First-principles data

| Compound | Symmetry | System | Functional | Remark | Result | experimental value |
|---|---|---|---|---|---|---|
| PdNa$_{2}$I$_{6}$ | I4/mmm, tetragonal | - | PET-OMat-S (machine-learned potential) | - | lowest ω$_{opt}$(Γ) (< 0 if imaginary) -64.02 1/cm | - |
| ordered HfSi$_{1.5}$Ge$_{2.5}$ | R3m, rhombohedral | - | DFT-PBE | - | average volume per atom 24.3 Å³ per atom | - |
| ordered In$_{0.5}$Ga$_{0.5}$Se | - | 2D sheet, under an in-plane biaxial strain of +2% | HSE06@PBE | - | theoretical smallest valence-to-conduction band gap at the same k-point 2.243 eV | - |
| orthorhombic AgCuAs2S2 | Pmc2_1 | - | DFT-PBEsol | - | average volume per atom 20.7 Å³ per atom | - |
| WTa$_{2}$Si$_{6}$ | C222, orthorhombic | - | MACE-MPA-0 (machine-learned potential) | - | Voigt–Reuss–Hill shear modulus 174.7 GPa; E$_{VRH}$ 432.9 GPa; ν$_{VRH}$ 0.239; polycrystalline longitudinal elastic wave velocity v$_{l}$ 7.374 km s⁻¹; aggregate shear-wave velocity V$_{S}$ 4.317 km s⁻¹; θ$_{D}$^el 590.5 K | - |
| Nb$_{2}$BiTaLi$_{4}$O$_{12}$ | R3, rhombohedral | uniaxially strained by -3% along [0001] | r²SCAN+D3(BJ) | - | average volume per atom 10.5 Å³ per atom | - |
| ordered InSe$_{0.5}$S$_{0.5}$ | P$\bar{6}$m2, hexagonal | - | SevenNet-l3i5+D3(BJ) (machine-learned potential) | - | average volume per atom 28.1 Å³ per atom | - |
| spinel Mg$_{2}$GeO$_{4}$ | - | - | DFT-PBEsol | - | ρ 4.365 g cm⁻³; average nearest-neighbor distance ⟨d$_{NN}$⟩ 1.868 Å; a 8.261 Å; average Ge-site bond length (4 nearest neighbors) 1.790 Å | density = 4.389 g/cm³ (spinel, single crystal, 298 K), a = 8.255 Å (spinel) |
| Zr3Sc | Pm-3m | - | revPBE | - | average v$_{F}$ 3.069 10⁵ m/s | - |
| ordered MoSe$_{1.5}$Te$_{0.5}$ | P3m1, trigonal | (0001)-plane biaxial strain: -2% | PBE+D3(BJ) | - | average volume per atom 20.1 Å³ per atom | - |
| WCu$_{2}$S$_{2}$Se$_{2}$ | Fmm2, orthorhombic | at a pressure of 6 GPa | PBE+D3(BJ) | - | maximum distance from Se to its first-shell neighbors 2.385 Å; (V − V$_{0}$)/V$_{0}$ -12.58 % | - |
| SnSi$_{2}$ | Cm, monoclinic | - | PET-MAD-S 1.6 (machine-learned potential) | - | average volume per atom 24.6 Å³ per atom | - |
| tetragonal WSrO$_{4}$ | - | at a pressure of 10 GPa | DFT-PBEsol | - | (V − V$_{0}$)/V$_{0}$ -10.35 % | - |
| Ga$_{6}$N$_{5}$As | Cm, monoclinic | - | DFT (r2SCAN) | - | average volume per atom 12.9 Å³ per atom | - |
| ordered Ge$_{0.5}$Si$_{0.5}$O$_{2}$ | Cmmm, orthorhombic | uniaxially strained by -1.6% along [100] | DFT-PBEsol | without LO-TO splitting | highest phonon wavenumber at q = 0 (without LO–TO splitting) 890 1/cm | - |
| Al$_{2}$GaN$_{3}$ | Cm, monoclinic | - | DFT-PBE | - | m$_{e}$* 0.26 m_e | - |
| TaLuO$_{4}$ | Cmmm, orthorhombic | - | DFT (r2SCAN) | doubtful | m$_{e}$* 0.90 m_e | - |
| GeSi$_{2}$O$_{6}$ | C2, monoclinic | - | DFT-PBEsol | doubtful | hole effective mass (harmonic mean over directions) 3.361 m_e | - |
| ordered In$_{0.75}$Al$_{0.25}$P | P$\bar{4}$m2, tetragonal | - | DFT-PBEsol | - | Voigt–Reuss–Hill shear modulus 35.00 GPa; E$_{VRH}$ 90.26 GPa; elastic tensor component C$_{11}$ 126.4 GPa; elastic tensor component C$_{12}$ 32.99 GPa; elastic tensor component C$_{13}$ 56.19 GPa | - |
| HgCdSbCl | P3m1, trigonal | - | DFT-PBE | - | ρ 5.441 g cm⁻³; average nearest-neighbor distance ⟨d$_{NN}$⟩ 2.739 Å; a 4.817 Å; unit-cell parameter c 7.141 Å; average Sb-site bond length (4 nearest neighbors) 2.786 Å | - |
| Cu$_{5}$AgNiPt | Pmm2, orthorhombic | - | PW91 | doubtful: it includes the strain energy of another functional's geometry | formation energy per atom 0.02 eV per atom | - |
| Ga2AlP2As | P3m1 | - | DFT-PBE | - | theoretical smallest valence-to-conduction band gap at the same k-point 1.236 eV | - |
| ordered Mg$_{0.5}$Cd$_{2.5}$As$_{2}$ | P$\bar{4}$2m, tetragonal | - | hybrid DFT (HSE06) | - | theoretical E$_{g}$ 0.00 eV | - |
| ordered CoGe$_{0.125}$Si$_{0.875}$ | R3, rhombohedral | - | GFN1-xTB (tight binding) | - | average volume per atom 11.5 Å³ per atom | - |